Computed values

ZrOS [P2₁3, cubic], wavelength: 155 by HSE06 with independent particles -> linear absorption coefficient at a wavelength of 155 nm from HSE06 hybrid-functional bands 138.93 per μm, electronic dielectric constant ε_∞ (HSE06, IPA) 6.31, Abbe number from the HSE06 band structure 18.7